When WTaHfN₃ in P3m1 is calculated with r2SCAN, the density is 15.06 g/cc, the mean nearest-neighbour distance is 2.195 Å, the a is 3.098 Å, the unit cell dimension c is 7.767 Å and the average distance from the W site to its 6 nearest neighbors is 2.204 Å.
When NiVGe in P6̄2m is calculated with r2SCAN, the density is 7.709 g/cc, the mean nearest-neighbour distance is 2.416 Å, the a is 6.003 Å, the unit cell dimension c is 3.774 Å and the shortest interatomic distance involving Ni is 2.324 Å.
When CuPd₂Zr₃ in Cmmm is calculated with r2SCAN, the density is 8.388 g/cc, the mean nearest-neighbour distance is 2.848 Å, the a is 4.563 Å, the lattice constant b is 13.78 Å, the unit cell dimension c is 3.463 Å and the average distance from the Pd site to its 8 nearest neighbors is 2.882 Å.
When C₁₀H₆Ga₂F₄N₄ in C2/m is calculated with HSE06+D3, the density is 2.074 g/cc, the mean nearest-neighbour distance is 1.308 Å, the a is 11.11 Å, the lattice constant b is 9.603 Å, the unit cell dimension c is 6.026 Å and the angle between the a and c axes of the conventional cell is 97.84 °.
When Co₄NbLu in F4̄3m is calculated with r2SCAN, the density is 10.63 g/cc, the mean nearest-neighbour distance is 2.537 Å, the a is 6.801 Å and the average distance from the Lu site to its 16 nearest neighbors is 2.850 Å.
When NiPtCa₂O₆ in R3̄ is calculated with PBEsol, the density is 6.613 g/cc, the mean nearest-neighbour distance is 1.984 Å, the a is 5.461 Å, the unit cell dimension c is 12.54 Å and the average distance from the Ca site to its 9 nearest neighbors is 2.524 Å.
When SrLaGa8 in C2/m is calculated with PBEsol, the density is 6.436 g/cc, the mean nearest-neighbour distance is 2.691 Å, the a is 11.22 Å, the lattice constant b is 4.431 Å, the unit cell dimension c is 8.858 Å and the angle between the a and c axes of the conventional cell is 113.2 °.
When RbVBr6 in F-43m is calculated with HSE06, the density is 3.452 g/cc, the mean nearest-neighbour distance is 2.586 Å, the a is 10.58 Å and the average distance from the Rb site to its 12 nearest neighbors is 3.748 Å.
We ran r2SCAN on Co₁₅Mn in Pm3̄m and found that its density is 8.780 g/cc, its mean nearest-neighbour distance is 2.422 Å, its a is 5.621 Å and its average distance from the Co site to its 8 nearest neighbors is 2.432 Å.
When Ga₂GeO₅ in C2/c is calculated with r2SCAN, the density is 5.418 g/cc, the mean nearest-neighbour distance is 1.784 Å, the a is 12.99 Å, the lattice constant b is 6.566 Å, the unit cell dimension c is 9.631 Å and the angle between the a and c axes of the conventional cell is 119.4 °. Measurements on Ga2GeO5 (Pnnm) find a density of 4.98 g/cm³.
We ran r2SCAN on PbGeAs2O8 in C2/m and found that its density is 5.784 g/cc, its mean nearest-neighbour distance is 1.780 Å, its a is 8.016 Å, its lattice constant b is 5.356 Å, its unit cell dimension c is 7.474 Å and its angle between the a and c axes of the conventional cell is 93.90 °.
We ran PBEsol on Ni₃Pt₂Mn₃Fe₈ in Amm2 (remark: doubtful) and found that its density is 10.60 g/cc, its mean nearest-neighbour distance is 2.471 Å, its a is 2.541 Å, its lattice constant b is 5.003 Å, its unit cell dimension c is 29.04 Å and its average distance from the Mn site to its 12 nearest neighbors is 2.532 Å.